DFT results

Cu2ZnSnSe2Te2 (space group C2), +1.5% uniaxial strain along [001]; SG4; calculated energy band gap 0.00 eV
SnRe₂S₆ (space group P3m1); DFT (r2SCAN); calculated energy band gap 0.00 eV
Li₂SiSeO₆ (space group R3), on the lattice of Li2SiTeO6; DFT (LDA); calculated energy band gap 2.62 eV
SrCd2As2 (space group P-3m1), +1.6% uniaxial strain along [0001]; HSE06@PBE; calculated energy band gap 0.74 eV
infinite-layer CuSrO₂ (space group P4/mmm), +1.5% uniaxial strain along [001]; HISS; calculated energy band gap 0.00 eV; vs expt.: unstrained CuSrO2 (phase not stated): optical gap 1.8 eV
Ba3CdO4 (space group Amm2); WC; calculated energy band gap 0.21 eV
C₆H₁₈Cl₄P₂Si (space group P2₁/c), at 0.5 GPa; HSE06+D3; calculated energy band gap 5.63 eV
Pt3Cu2Al (space group Cmmm); SG4; calculated energy band gap 0.00 eV
MnCs₂Cl₅Br (space group I4mm), spins up-up-down; HSE12s; calculated energy band gap 1.77 eV
Zr₂Si (space group I4/mcm), -2.4% uniaxial strain along [110]; hybrid DFT (HSE06); calculated energy band gap 0.00 eV; vs expt.: unstrained Zr2Si (tetragonal, I4/mcm): band gap 0 eV (metallic, no gap)
RhNiTi₄ (space group P4/mmm); DFT (r2SCAN); calculated energy band gap 0.00 eV
Lu2TeS (space group R3m); optB88-vdW; calculated energy band gap 0.00 eV
diamond cubic Si (space group Fd3̄m); mBJ; calculated energy band gap 1.26 eV; vs expt.: band gap 1.11 eV (300 K)
Sn₃Cl₈ (space group P2₁/c); CAM-B3LYP; calculated energy band gap 5.47 eV
Ni₃ZrGe₂ (space group P6₃/mmc); DFT (LDA); calculated energy band gap 0.00 eV
AlW₆Ta (space group P4/mmm); DFT (r2SCAN); calculated energy band gap 0.00 eV